[r2SCAN] cubic diamond (C), Te(C)-V(C) associate, in the lowest-lying minimum on its diffusion path (remark: depends on the cell's size; this method missed its lab check): relaxation volume in charge state 0 = 10.6 Å^3
[r2SCAN] monoclinic HfO2, S(O)-V(O) associate, ground-state configuration in each charge state (remark: not checked against measurements): relaxation volume in charge state 0 = 2.1 Å^3, formation energy sensitivity to equibiaxial tensile strain in the (001) plane for the defect with charge 0, ∂E_form/∂ε = -242 meV/%, strain derivative of the defect formation energy under uniaxial tension along [100], charge state 0 = -19 meV/%
[r2SCAN] 4H-SiC (space group P63mc), Ti on Si's site next to a vacancy of Si, in its lowest form at each charge (remark: not checked against measurements): relaxation volume for q = -3, E_F at the VBM = 8.4 Å^3, V_rel (q = -3, E_F = CBM) = 7.3 Å^3, dE_f/dε_∥ ((001) biaxial strain, tension positive, charge state -3, E_F = E_VBM) = -218 meV/%, rate of change of the formation energy with uniaxial-stress tensile strain along [100], q = -3, Fermi energy at the valence band edge, lowest value over orientations = -110 meV/%, maximum strain derivative of the defect formation energy over orientations, uniaxial tension along [100], charge state -3, Fermi level at the VBM = -72 meV/%
[DD-r2SCAN] alpha-GaN, Ca(Ga)-Mg(Ga) associate, ground-state configuration in each charge state (remark: not checked against measurements): relaxation volume for q = -1, E_F at the VBM = 13.9 Å^3, V_rel (q = -1, E_F = CBM) = 7.8 Å^3, dE_f/dε_∥ ((001) biaxial strain, tension positive, charge state -1, E_F = E_VBM) = -317 meV/%, ∂E_form/∂ε for [100] uniaxial loading with free lateral relaxation, tensile strain positive, charge -1, Fermi energy at the VBM = -107 meV/%
[HSEsol] wurtzite BeO (space group P63mc), Li on Be's site next to interstitial H, in its lowest form at each charge (remark: not checked against measurements): relaxation volume for q = +1, E_F at the VBM = 6.6 Å^3, V_rel (q = +1, E_F = CBM) = 14.5 Å^3, dE_f/dε_∥ ((001) biaxial strain, tension positive, charge state +1, E_F = E_VBM) = -77 meV/%, rate of change of the formation energy with uniaxial-stress tensile strain along [100], q = +1, Fermi energy at the valence band edge, lowest value over orientations = -32 meV/%, maximum strain derivative of the defect formation energy over orientations, uniaxial tension along [100], charge state +1, Fermi level at the VBM = -27 meV/%
[DD-r2SCAN] monoclinic ZrO2 (space group P21/c, monoclinic), Cl(O)-Sc(Zr) associate, ground-state configuration in each charge state (remark: not checked against measurements): relaxation volume for q = +2, E_F at the VBM = 5.1 Å^3, V_rel (q = +2, E_F = CBM) = 5.8 Å^3, dE_f/dε_∥ ((001) biaxial strain, tension positive, charge state +2, E_F = E_VBM) = -114 meV/%, ∂E_form/∂ε for [100] uniaxial loading with free lateral relaxation, tensile strain positive, charge +2, Fermi energy at the VBM = 3 meV/%
[r2SCAN] RhAl (space group Pm-3m), I trapped at a vacancy of Al, I next to 8 Rh and 6 Al (remark: rough, from a coarse k-mesh): defect relaxation volume = 15.3 Å^3
[r2SCAN] α-Al2O3 (space group R-3c, rhombohedral), Cl(O)-Y(Al) associate, ground-state configuration in each charge state (remark: not checked against measurements): relaxation volume for q = +1, E_F at the VBM = 23.3 Å^3, V_rel (q = +1, E_F = CBM) = 31.3 Å^3, dE_f/dε_∥ ((001) biaxial strain, tension positive, charge state +1, E_F = E_VBM) = -641 meV/%, rate of change of the formation energy with uniaxial-stress tensile strain along [100], q = +1, Fermi energy at the valence band edge, lowest value over orientations = -249 meV/%, maximum strain derivative of the defect formation energy over orientations, uniaxial tension along [100], charge state +1, Fermi level at the VBM = -202 meV/%